First-principles data

## HfO2 [Pca21], La on Hf's site next to a vacancy of O, charge 0, spin 1/2, on the O site with 3 Hf at a mean 2.10 Å, about C1 symmetry, nucleus: O with 3 Hf at 2.03 to 2.24 Å, 4.01 Å from the atom with the most spin
PBEsol on HSE06 geometries results
remark: the electron may be partly the host's own
Fermi contact hyperfine coupling a_iso of ¹⁷O: -6.07 MHz
¹⁷O anisotropic HFCC A_aniso (A∥ = A_iso + 2A_aniso): -1.65 MHz
nuclear quadrupole coupling constant of ¹⁷O: 1.62 MHz
∫(ρ↑ − ρ↓) dV over the atom's Voronoi cell: 0.033 electrons

## α-Al2O3, Ga_{Al}–C_{O} center, charge +1, spin 1/2, about C1 symmetry, nucleus: O with 1 C at 1.52 Å and 3 Al at 1.86 to 2.08 Å, 1.52 Å from the atom with the most spin
PBEsol on HSE06 geometries results
remark: this charge is never the stable one
Fermi contact hyperfine coupling a_iso of ¹⁷O: -1.57 MHz
¹⁷O anisotropic HFCC A_aniso (A∥ = A_iso + 2A_aniso): -7.95 MHz
nuclear quadrupole coupling constant of ¹⁷O: -8.33 MHz
∫(ρ↑ − ρ↓) dV over the atom's Voronoi cell: 0.040 electrons

## HfZrO4 [Pc], W_{Hf}–C_{O} center, polar orthorhombic phase, Hf and Zr in alternate (001) planes, charge +1, spin 1/2, on the O site with 2 Hf and 1 Zr at a mean 2.11 Å, about C1 symmetry, nucleus: O with 1 W at 2.07 Å, 1 Hf at 2.08 Å and 1 Zr at 2.22 Å, 2.6 Å from the atom with the most spin
r2SCAN on HSE06 geometries results
remark: this charge is never the stable one; in a test radical the isotropic part was over 25% off the all-electron value
Fermi contact hyperfine coupling a_iso of ¹⁷O: -14.8 MHz
¹⁷O anisotropic HFCC A_aniso (A∥ = A_iso + 2A_aniso): -12.3 MHz

## hexagonal La2O3 [P-3m1], Y on La's site next to a vacancy of O, charge +1, spin 1/2, on the O site with 6 La at a mean 2.73 Å, about Cs symmetry, nucleus: O with 1 Y at 2.26 Å and 3 La at 2.37 to 2.50 Å, 3.65 Å from the atom with the most spin, mean of 2 alike
r2SCAN on HSE06 geometries results
remark: in a test radical the isotropic part was over 25% off the all-electron value
Fermi contact hyperfine coupling a_iso of ¹⁷O: -6.55 MHz
¹⁷O anisotropic HFCC A_aniso (A∥ = A_iso + 2A_aniso): -1.87 MHz